First-principles data

* methylated amorphous SiO2 with 2.8 Si-CH3/nm² and 1.4 OH/nm² (model of SiOCH), reaction O-[C5H10F3Si]* + Ru(EtCp)2 → O-Ru(EtCp)* + [C5H10F3Si]EtCp (Ru(EtCp)2 = bis(ethylcyclopentadienyl)ruthenium) at a full inhibitor layer of (dimethylamino)dimethyl(3,3,3-trifluoropropyl)silane (bound by SiMe2(C2H4CF3)(NMe2) + H* → SiC5H10F3* + C2H7N; 0.7 per nm²), A = 1.45 nm² per cell: rev-vdW-DF2//r2SCAN+rVV10 (remark: not checked against measurements; one patch of a glass that a learned potential made; the slab may have a lower form) reaction energy (from the separated reactants to the adsorbed products) 2.35 eV, reaction energy (from the separated reactants to the separated products) 3.47 eV
* dissociation step *CH3CH → *CH3 + *CH on the (0001) facet of Ru: r2SCAN+rVV10//rev-vdW-DF2 (remark: not checked against measurements) reaction energy (each species adsorbed separately) -0.62 eV
* cyclo[C(CCH2)CHCH(O)CHCHCH]* → cyclo[C(CCH)CHCH(O)CHCHCH]* + H* on Mo(111): RPBE//rev-vdW-DF2 (remark: not checked against measurements) reaction energy (each species adsorbed separately) -0.20 eV
* elementary step C2H5* + O* → CH3CH* + OH* on W(110): r2SCAN+rVV10//rev-vdW-DF2 (remark: not checked against measurements) reaction energy (each species adsorbed separately) 0.83 eV
* the reaction CH3C(O)NCH* + O* → CH3C(O)NC* + OH* on Rh(111): r2SCAN+rVV10//rev-vdW-DF2 (remark: not checked against measurements; the slab's lower magnetic state isn't used) reaction energy (each species adsorbed separately) -0.09 eV
* reaction Ti(N(CH3)2)2(NH2)(Cp)* → Ti(N(CH3)2)(NH2)(Cp)* + N(CH3)2* on N/Ti-terminated TiN(100): RPBE//rev-vdW-DF2 (remark: this method puts whole depositions too far uphill) reaction energy (each species adsorbed separately) -1.01 eV